DFT results

formula	case	method	remark	O K-edge σ_abs at peak 1 of 3 [Mb]	O K-edge XAS peak cross-section (peak 2 of 3) [Mb]	O K-edge absorption cross section at the 3rd of 3 peaks [Mb]
amorphous InGaZnO4 of low density (5.53 g/cm³)	O atom (neighbours Ga at 1.83 Å (which has 4 O), Ga at 1.90 Å (5 O), Zn at 1.97 Å (4 O)), defect-free, quenched sample 4, 1 eV broadening, energy scale calibrated to ZnO's measured peak	r²SCAN with half a core hole	not checked against measurements; a learned potential made the glass	1.18	1.15	0.80